First-principles data

TASK predicts that interstitial H near the interface of amorphous ZrO2 on amorphous Al2O3 (4.7 Å into the amorphous Al2O3 from interface 2, bonded to 1 O at charge +1, bonded to 2 Al at charge -1) (remark: one site in one model; a metastable level in HSE06; the same calculation in HSE06 missed its lab check) has a defect level (0/-1) above EV of a-ZrO2 of 1.64 eV.
HISS gives near-interface oxygen vacancy in a-ZrO2/a-SiO2 (2.7 Å into the amorphous SiO2 from interface 2, at a site bonded to 2 Si) (remark: one site in one model; a metastable level in HSE06; not converged with the cell's size; the same calculation in HSE06 missed its lab check) a defect level (+2/+1) above EV of a-ZrO2 of 4.10 eV and a defect level (+1/0) above EV of a-ZrO2 of 3.04 eV.